Compound	Space group	Case	Method	Remark	Maximum zone-center phonon frequency (no LO-TO splitting) [cm⁻¹]
ordered Hf0.5Ti0.5S2	No. 10	-	PBE+D3(BJ)	without LO-TO splitting	347
PdCd3	No. 221	under uniaxial strain of +3% in the [001] direction, other dimensions fixed	DFT-PBEsol	without LO-TO splitting	149
BaGa2H2	P-3m1	+3% uniaxial strain along [0001], other dimensions held	PET-MAD-S 1.6 (machine-learned potential)	without LO-TO splitting	1455
ordered Mg0.2Cd0.4Zn0.4S	No. 160	P = 2 GPa	DFT-PBE	without LO-TO splitting	387
SbI3	-	freestanding sheet, both in-plane lattice constants changed by -0.8%	DFT-PBEsol	without LO-TO splitting	183
NiAs-type MnSe	P63/mmc	-1% biaxial strain in the (0001) plane	PET-OMat-S (machine-learned potential)	without LO-TO splitting	183
ordered AlSe0.5S0.5	No. 187	-	PBE+D3(BJ)	without LO-TO splitting	484
cubic CsPbCl3	No. 221	biaxially strained by +1.6% in the (001) plane, cell otherwise fixed	DFT-PBE	without LO-TO splitting	112
GeCPb6	Cm	-	PET-OMat-S (machine-learned potential)	without LO-TO splitting	626
CaF2-type NiSi2	-	-2% uniaxial strain parallel to [001]	revPBE	without LO-TO splitting	334
delta′-NbN	-	-	PET-OMAD-S (machine-learned potential)	without LO-TO splitting	554
AgMgBO3	No. 194	-	MACE-MPA-0 (machine-learned potential)	without LO-TO splitting	1143
Zn7SnS4Se4	No. 65	-	MACE-MPA-0 (machine-learned potential)	without LO-TO splitting	218
LaPb2TaO6	Pmm2	-	SevenNet-l3i5 (machine-learned potential)	without LO-TO splitting	811
Bi2ScAlO6	No. 146	-	MACE-MPA-0 (machine-learned potential)	without LO-TO splitting	649
ordered Ga0.5Al0.5P	No. 160	[0001]–[1-100] shear strain: +1.2%	PET-OMat-S (machine-learned potential)	without LO-TO splitting	441